crystal & space group & case & method & remark & result \\
\hline
chalcopyrite AGSe & - & - & r²SCAN+rVV10 & - & rigidity modulus 15 GPa; elastic modulus (E) 41 GPa \\
cobalt distannide (CoSn2) & I4/mcm & - & DFT (PBEsol) & - & mass density 9.25 g/cm^3; E_compound − E_competing phases 5 meV atom⁻¹; electronic density of states at the Fermi level N(EF) 0.51 per eV per atom \\
Nb2RuIr3 & Cmmm & (111) surface & DFT (r2SCAN) & - & surface energy 2.98 J/m2 \\
MgRh2Sb & Fm-3m & - & DFT (r2SCAN) & - & formation enthalpy -0.54 eV per atom \\
Zn2Mn2Nb2O9 & P-3c1 & (10-10) surface & DFT (r2SCAN) & - & IP 4.84 eV \\
ZrGeSi & Cmcm & - & DFT (r2SCAN) & - & magnetic moment 0.00 Bohr magnetons per atom \\
NiFeV4O12 & C2 & - & r²SCAN+U & the magnetic order is undecided & largest atomic magnetic moment 3.43 μB; volume magnetization μ0M 0.29 T; FM stabilisation energy against the most favourable competing order 0.0 meV per magnetic atom \\
indium monosulfide (InS) & P63/mmc & - & r²SCAN+rVV10 & - & bulk modulus B 32 GPa \\
Cd2ZnS3 & Imm2 & gap: HSE06, wavelength: 589, thickness: 500 & an independent-particle absorption spectrum (r²SCAN, shifted to HSE06's gap) & - & calculated absorption onset relative to the band gap 0.06 eV; index of refraction n for 589 nm light 2.45; refractive-index anisotropy at 589 nm 0.014 \\
W3CoB3 & Cmcm & - & DFT (r2SCAN) & - & rigidity modulus 223 GPa; elastic modulus (E) 554 GPa \\
Ba3Sc2Cr2As2O5 & I4/mmm & - & hybrid DFT (HSE06) & - & calculated bandgap 0.00 eV \\
Zr3SiO8 & I-42m & interstitial Cl & DFT (r2SCAN) & with one O atom pushed out of its site, with the framework broken & Cl binding energy (one added atom) -5.18 eV \\
Ti15RuS32 & R-3m & - & DFT (r2SCAN) & - & bulk modulus B 51 GPa \\
WSiO5 & Cc & - & DFT (r2SCAN) & - & rigidity modulus 47 GPa; elastic modulus (E) 114 GPa \\
Hf5Si3 & P63/mcm & neutral Hf vacancy & DFT (r2SCAN) & - & total magnetic moment change ΔM upon vacancy formation 0.00 μB \\
Ba2PI & R-3m & - & HSEsol & - & calculated bandgap 1.83 eV \\
KGd(CO3)2 & Pmc21 & - & DFT (r2SCAN) & - & bulk modulus B 61 GPa \\
Ba4Bi2O & I4mm & - & hybrid DFT (HSE06) & - & calculated bandgap 1.07 eV \\
BaYCuTe3 & Cmcm & (011)-oriented surface & DFT (r2SCAN) & - & surface energy 0.37 J/m2 \\
Mn2Co3Si & P63/mmc & - & DFT (r2SCAN) & - & ⟨γ⟩_Wulff 2.18 J/m2; flatness of the Wulff construction 1.01; elongation of the crystal's equilibrium form 1; equilibrium crystal shape (ECS) sphericity Ψ 0.98; ΔEf (5 nm particle) -0.068 eV per atom \\
LiMg2Ag2 & Cmcm & (151)-oriented surface & DFT (r2SCAN) & - & surface energy 0.87 J/m2 \\
CoNi7Si8 & P-1 & single indium impurity atom & DFT (r2SCAN) & - & solution enthalpy ΔH_sol of indium 1.00 eV; dissolution energy of indium at saturation 1.00 eV; V(cell with one In solute) − V(pristine cell) 8.6 Å3 \\
cadmium indium sulfide (CdIn2S4) & I-4 & - & r²SCAN+rVV10 & - & formation enthalpy -0.76 eV per atom \\
ZnTa2N4 & Fd-3m & (111)-oriented surface & DFT (r2SCAN) & - & surface energy 1.74 J/m2 \\